Formula & Case & Theory & Remark & Difference in gas-referenced transition-state energy between the covered and clean surfaces (covered − clean) [eV] \\
\hline
dissociation of adsorbed NH$_3$ into adsorbed NH$_2$ and H on Mo(110) with 1.7 preadsorbed Cp ligands per nm² & 1.75 nm² cell & rev-vdW-DF2 & this method missed its lab check on clean surfaces' barriers; the clean surface's cell may differ in width & 0.19 \\
CH$_3$CH$_2$OH* dissociation to CH$_3$CH$_2$O* and H* on the PhEt-covered Ru(0001) surface (1.3 PhEt/nm²) & 1.59 nm² cell, PhEt: ethylbenzene & optB88-vdW//rev-vdW-DF2 & the same calculation in rev-vdW-DF2 missed its lab check on clean surfaces' barriers; the clean surface's cell may differ in width & 0.07 \\
the reaction HCOOH* → COOH* + H* on Rh(111) precovered with 6.0 CO per nm² & 1.01 nm² cell & r2SCAN+rVV10//rev-vdW-DF2 & the same calculation in rev-vdW-DF2 missed its lab check on clean surfaces' barriers; the slab's lower magnetic state isn't used; the clean surface's value is doubtful & -0.21 \\
the reaction NiCp2* → Ni(Cp)* + (Cp)* on Ni/Si-terminated NiSi(111) precovered with 1.9 (Cp) per nm² & 1.54 nm² cell & r2SCAN+rVV10//rev-vdW-DF2 & the same calculation in rev-vdW-DF2 missed its lab check on clean surfaces' barriers; DFT didn't follow the whole path; the clean surface's value is doubtful & 0.08 \\
reaction Al(CH3)3* → Al(CH3)2* + CH3* on Al/Sc-terminated Al3Sc(111) precovered with 8.6 Cl per nm² & 1.16 nm² cell & optB88-vdW//rev-vdW-DF2 & the same calculation in rev-vdW-DF2 missed its lab check on clean surfaces' barriers; it binds differently on the clean surface & 1.36 \\
HCHO* dissociation to CH$_2$* + O* on F/Ir(111) with 13.6 F atoms/nm² & 1.03 nm² cell & r2SCAN+rVV10//rev-vdW-DF2 & the same calculation in rev-vdW-DF2 missed its lab check on clean surfaces' barriers; the barrier may be too high, as the path starts above the reactants' lowest state; the clean surface's value is doubtful & -0.08 \\
reaction Ti(N(CH3)2)4* → Ti(CH3NCH2)(N(CH3)2)3* + H* on Si-terminated C54-TiSi2(111) precovered with 8.8 Si per nm² & 1.82 nm² cell & optB88-vdW//rev-vdW-DF2 & the same calculation in rev-vdW-DF2 missed its lab check on clean surfaces' barriers; the barrier may be far too high, as the path may not begin at the reactant's lowest pose; the search may have missed a lower arrangement of the layer; the clean surface was searched harder than the layer; it binds differently on the clean surface & 0.13 \\
MoOCl$_4$* → MoCl$_4$* + O* on Si-terminated tetragonal MoSi$_2$(112) with 12.1 O/nm² preadsorbed & 1.24 nm² cell & r2SCAN+rVV10//rev-vdW-DF2 & the same calculation in rev-vdW-DF2 missed its lab check on clean surfaces' barriers; the layer has a lower arrangement that the search missed; the barrier may be too high, as the path starts above the reactants' lowest state; the surface itself rearranges; may include a further rebuilding of the surface; it binds differently on the clean surface; the clean surface's value is doubtful & 3.29 \\
reaction Cu(acac)2* → Cu(acac)* + acac* on Al-terminated θ-CuAl2(001) precovered with 15.9 Al per nm² & 1.83 nm² cell, acac: acetylacetonate & r2SCAN+rVV10//rev-vdW-DF2 & the same calculation in rev-vdW-DF2 missed its lab check on clean surfaces' barriers; the saddle is mainly another motion than the bond's breaking; the clean surface's value is doubtful & -0.16 \\
reaction CoCl* + H* → Co* + HCl* on Si-terminated CoSi2(111) precovered with 8.1 Cl per nm² & 1.12 nm² cell & optB88-vdW//rev-vdW-DF2 & the same calculation in rev-vdW-DF2 missed its lab check on clean surfaces' barriers; the layer rearranges into a higher form than its reference, and a lower one may exist; only an estimate, as no saddle converged & 2.42 \\
the reaction AlH(CH3)2* → AlH(CH3)* + CH3* on Al/Ni-terminated NiAl(110) precovered with 8.5 CO per nm² & 0.94 nm² cell & optB88-vdW//rev-vdW-DF2 & the same calculation in rev-vdW-DF2 missed its lab check on clean surfaces' barriers; it binds differently on the clean surface & 0.83 \\
elementary step SiH$_2$Cl$_2$* → SiH$_2$Cl* + Cl* on the Si termination of NbSi$_2$(10$\bar{1}$2) at 5.2 nm⁻² I precoverage & 1.53 nm² cell & r2SCAN+rVV10//rev-vdW-DF2 & the same calculation in rev-vdW-DF2 missed its lab check on clean surfaces' barriers; the surface itself rearranges; it binds differently on the clean surface & 1.47 \\